Q: What does r²SCAN with a full core hole give for an O atom (neighbours Ga at 1.86 Å (which has 4 O), Ga at 1.90 Å (5 O), Ga at 2.04 Å (5 O); 3.81 Å from the defect) at an O vacancy (charge 0; the missing O was bonded to 3 Ga; nearest metals Ga at 1.4 Å, Ga at 1.6 Å, Ga at 2.3 Å, Zn at 3.2 Å and Ga at 3.3 Å) in amorphous oxide of Ga and Zn in the atomic ratio 2:1 (remark: such values missed their lab check; a learned potential made the glass)?
A: The O K-edge onset energy relative to that of the same atom in the defect-free cell is -0.30 eV and the O K-edge absorption centroid shift relative to the same atom without the defect is 0.09 eV.

Q: What does r²SCAN with half a core hole give for an O atom (neighbours Ga at 1.83 Å (which has 4 O), Ga at 1.89 Å (5 O), Ga at 2.14 Å (5 O); 1.59 Å from the defect) at an O vacancy (charge +2; the missing O was bonded to 3 Ga; nearest metals Ga at 1.4 Å, Ga at 2.0 Å, Ga at 2.3 Å, Ga at 2.7 Å and Ga at 3.3 Å) in amorphous-phase Ga₂O₃ (remark: such values missed their lab check; a learned potential made the glass)?
A: The O K-edge onset energy relative to that of the same atom in the defect-free cell is -0.92 eV and the O K-edge absorption centroid shift relative to the same atom without the defect is -0.02 eV.